We ran DFT (r2SCAN) on ZnCdTe2 (#156) (remark: without LO-TO splitting) and found that its highest optical phonon frequency at Γ is 171 cm-1. When Ga6FeY4Ge6 (#229) is calculated with DFT (PBE), the magnetic moment is 0.00 μB/atom. When Bi2Co2TiZr (#115) is calculated with DFT (LDA), the computed direct gap Eg,dir is 1.072 eV. When cubic TiPbO3 (#221) is calculated with hybrid DFT (HSE06), the computed band-gap energy is 2.76 eV. When Zn5SSe2Te2 (#44) is calculated with DFT (PBEsol), the harmonic average of the effective mass of holes over crystal directions is 0.213 mₑ. We ran DFT (PBE) on AuLi2KO2 (#107) (+1.5% uniaxial strain along [110]) and found that its strain-induced change in total energy is 0.835 meV per atom and its axial stress under uniaxial loading (tensile positive) is 1.180 GPa. We ran PET-OMAD-S (machine-learned potential) on Sn2Pb2Se3Te (P4/mmm) and found that its lowest optical-branch frequency at the BZ center (negative for an imaginary mode) is -60.52 cm-1. In experiments on AlN (Fm-3m), the bulk modulus is 221 GPa (rocksalt). We ran PET-OMat-S (machine-learned potential) on rock-salt AlN and found that its bulk elastic modulus is 227 GPa.